Calculated properties

compound; space group; case; method; remark; result
monoclinic barium vanadium oxide (Ba₂V₃O₉); P2₁; uniaxial ε_[001] = +2.25%, ε⊥ = 0; r2SCAN+D3(BJ)-ATM; -; "largest spin moment on one atom 0.770 μB; energy relative to the unstrained cell 2.689 meV/atom; uniaxial stress, positive in tension 2.565 GPa"
monoclinic molybdenum tungsten selenide (Mo₂WSe₆); Cm; external pressure of 1 GPa; HSE06+D3; -; volume 20 Å³ per atom
tetragonal intermetallic V₆RuMo; P4/mmm; -; r²SCAN; -; resistivity at 300 K 12 μΩ cm
monoclinic platinum nickel sulfide (PtNiS₄); P2/m; -; HSE06+D3(BJ); -; volume 16 Å³ per atom
hexagonal AsSeCl; P6₃mc; -; rev-vdW-DF2; -; mean electron effective mass 0.29 electron masses
rhombohedral bismuth scandium aluminum oxide (Bi₂ScAlO₆); R3; -; rSCAN; -; formation energy -2.5 eV per atom
half-Heusler IrNbGe; -; -; optB88-vdW; -; calculated smallest direct gap 1.143 eV
trigonal Sc₃Ba₃Ge₂SbO₁₄; P321; -; PBEsol; -; "lowest optical phonon at the zone centre (negative if imaginary) -73.88 cm⁻¹; mean electronic relative permittivity 3.671; long-wavelength refractive index (mean over directions) 1.916; birefringence (extraordinary less ordinary index) 0.026"
hexagonal iridium silver zinc silicide (IrAgZn₄Si₂); P-6m2; -; PBEsol; -; volume 15 Å³ per atom
monoclinic Ge₂TeS₂; Cc; -; PBEsol; -; "hole mass (harmonic mean over directions) 0.693 m_e; shear modulus (Hill average) 4.41 GPa; Young's modulus (Hill average) 11.16 GPa; Poisson's ratio (Hill average) 0.264; longitudinal speed of sound in a polycrystal 2.017 km/s; transverse speed of sound in a polycrystal 1.142 km/s"
spinel Ti₂MgO₄; -; +1% uniaxial strain parallel to [001]; HSE06; without LO-TO splitting; highest zone-center phonon frequency 646 cm⁻¹
cubic CdHe₂HfF₆; Fm-3m; -; HSE06; -; Poisson's ratio (Hill average) 0.348